Simulation summary

MACE-MPA-0 (machine-learned potential) run on InBPSb in P3m1 finished: V/N = 22 Å^3/atom
r²SCAN run on CsAg2TlSe2 in P-3m1 finished: V/N = 29 Å^3/atom